CoP3 in Im-3, No. 204
functional: rSCAN
remark: doubtful
density of electronic states g(E) within roughly 0.4 eV on either side of the Fermi level: 0.035 states/eV per atom

Ru5Si3 in Pbam, No. 55
functional: DFT (PBE)
density of electronic states g(E) within roughly 0.4 eV on either side of the Fermi level: 0.749 states/eV per atom

Mo2W3Nb2 in R3m, No. 160, neutral tungsten antisite on the molybdenum site (WMo) (next to 4 Nb and 4 W), 28-atom simulation cell
functional: DFT (r2SCAN)
density of electronic states g(E) within roughly 0.4 eV on either side of the Fermi level: 0.429 states/eV per atom

pyrite-type PtSb2
functional: DFT (PBE)
density of electronic states g(E) within roughly 0.4 eV on either side of the Fermi level: 0.205 states/eV per atom

MgCuZn4O6 in P3m1, Al substituting for Zn (site 4 of 4), 8.33% Al
functional: DFT (PBE)
remark: doubtful
density of electronic states g(E) within roughly 0.4 eV on either side of the Fermi level: 0.183 states/eV per atom
spin polarization around the Fermi energy: -58.26 %

PbGe11 in P3m1, No. 156
functional: TPSS
remark: doubtful
density of electronic states g(E) within roughly 0.4 eV on either side of the Fermi level: 0.107 states/eV per atom

V2TaB6 in R-3m, No. 166
functional: DFT (PBEsol)
density of electronic states g(E) within roughly 0.4 eV on either side of the Fermi level: 0.416 states/eV per atom
E_mix (ref. VB2 and TaB2, both P6/mmm): 20.79 meV per atom

TiZr2HfN4 in P2/m, No. 10, substitutional sulfur on the nitrogen site (SN) (next to 2 Hf, 1 Ti and 3 Zr), 25% S-doped
functional: DFT (PBEsol)
density of electronic states g(E) within roughly 0.4 eV on either side of the Fermi level: 0.355 states/eV per atom

Cu6RhIr in P-6m2, No. 187, neutral rhodium antisite on the copper site (RhCu) (site 1 of 2), 24-atom simulation cell
functional: DFT (PBE)
density of electronic states g(E) within roughly 0.4 eV on either side of the Fermi level: 0.877 states/eV per atom

MnP-type NiSi in Pnma, under -0.5% of biaxial strain in the (001) plane
functional: DFT-LDA
density of electronic states g(E) within roughly 0.4 eV on either side of the Fermi level: 0.272 states/eV per atom

ordered Hf0.5Ti0.5Si in Pmc21, No. 26, neutral vacant titanium site (VTi), 32-atom simulation cell
functional: rSCAN
density of electronic states g(E) within roughly 0.4 eV on either side of the Fermi level: 0.391 states/eV per atom

Al6TaTi in P4/mmm, No. 123, substitutional hafnium on the tantalum site (HfTa), 1 of 4 replaced
functional: DFT (r2SCAN)
density of electronic states g(E) within roughly 0.4 eV on either side of the Fermi level: 0.311 states/eV per atom

ZrSi2 in Fddd, neutral Zr vacancy, 36-atom cell
functional: DFT (PBE)
density of electronic states g(E) within roughly 0.4 eV on either side of the Fermi level: 0.410 states/eV per atom

NiCoF4 in Cmmm, No. 65, substitutional chromium on the cobalt site (CrCo), 1 of 4 replaced
functional: DFT-LDA
density of electronic states g(E) within roughly 0.4 eV on either side of the Fermi level: 0.765 states/eV per atom
spin polarization around the Fermi energy: -25.90 %
total magnetic moment per cell: 4.637 μB
largest local spin magnetic moment μ_spin: 2.910 μB

MoReS4, neutral Re vacancy in a sheet, 36-atom cell
functional: DFT-LDA
density of electronic states g(E) within roughly 0.4 eV on either side of the Fermi level: 0.185 states/eV per atom

Bi13O20 in I23, neutral O vacancy (3-fold site), 33-atom cell
functional: DFT (PBE)
remark: doubtful: the average over energy may be far from the value at the Fermi level itself, and can even change the other way
density of electronic states g(E) within roughly 0.4 eV on either side of the Fermi level: 0.092 states/eV per atom

NbSiC2 in P63mc, No. 186
functional: DFT (PBEsol)
density of electronic states g(E) within roughly 0.4 eV on either side of the Fermi level: 0.404 states/eV per atom

Sn3CdO4, substitutional silver on the tin site (AgSn) (site 2 of 2) in a sheet, 16.7% Ag-doped
functional: PBE+D3
density of electronic states g(E) within roughly 0.4 eV on either side of the Fermi level: 0.275 states/eV per atom

V6As5P in P-62m, No. 189
functional: LAK
density of electronic states g(E) within roughly 0.4 eV on either side of the Fermi level: 0.646 states/eV per atom

VZr2C3 in Immm, No. 71
functional: DFT (r2SCAN)
density of electronic states g(E) within roughly 0.4 eV on either side of the Fermi level: 0.327 states/eV per atom

MoTiS4 in P-6m2, No. 187
functional: GFN1-xTB (tight binding)
remark: doubtful: it relaxed to a cell whose proportions differ from the given one's by over 8%
density of electronic states g(E) within roughly 0.4 eV on either side of the Fermi level: 0.405 states/eV per atom

LuAu2In in Fm-3m, Al substituting for In, 12.5% Al
functional: DFT (r2SCAN)
density of electronic states g(E) within roughly 0.4 eV on either side of the Fermi level: 0.340 states/eV per atom

In2BaSiGe in I4mm, No. 107, neutral vacant germanium site (VGe), 25-atom simulation cell
functional: DFT (PBEsol)
density of electronic states g(E) within roughly 0.4 eV on either side of the Fermi level: 0.417 states/eV per atom

WN in P63/mmc, No. 194
functional: DFT (PBEsol)
density of electronic states g(E) within roughly 0.4 eV on either side of the Fermi level: 0.342 states/eV per atom

Ir2Co2C in P4/mmm, No. 123
functional: DFT (r2SCAN)
density of electronic states g(E) within roughly 0.4 eV on either side of the Fermi level: 0.845 states/eV per atom
spin polarization around the Fermi energy: -53.28 %
largest local spin magnetic moment μ_spin: 1.869 μB

Hf4CN3 in R-3m, No. 166, substitutional phosphorus on the nitrogen site (PN) (site 1 of 2), 1 of 12 replaced
functional: DFT-LDA
density of electronic states g(E) within roughly 0.4 eV on either side of the Fermi level: 0.247 states/eV per atom

SnC in R3m, neutral Cu interstitial, 32-atom cell
functional: DFT (r2SCAN)
density of electronic states g(E) within roughly 0.4 eV on either side of the Fermi level: 0.114 states/eV per atom

Mo2WNbSe8 in P3m1, No. 156
functional: PBE+D3(BJ)
density of electronic states g(E) within roughly 0.4 eV on either side of the Fermi level: 0.218 states/eV per atom

IrTe2 in Pa-3, No. 205
functional: DFT (PBE)
density of electronic states g(E) within roughly 0.4 eV on either side of the Fermi level: 0.671 states/eV per atom

Ga2ZnTi in P4/mmm, No. 123
functional: DFT (PBEsol)
density of electronic states g(E) within roughly 0.4 eV on either side of the Fermi level: 0.332 states/eV per atom

HfC in I4/mmm, S substituting for C, under +1% of biaxial strain in the (001) plane, 1 in 16
functional: DFT (PBE)
density of electronic states g(E) within roughly 0.4 eV on either side of the Fermi level: 0.160 states/eV per atom

In2GaSb3 in P3m1
functional: optB88-vdW
density of electronic states g(E) within roughly 0.4 eV on either side of the Fermi level: 0.051 states/eV per atom